{"formula": "Hf2NbGe", "sg": "P4/mmm", "xc": "PET-OMAD-S (machine-learned potential)", "average volume per atom [A^3/atom]": 19}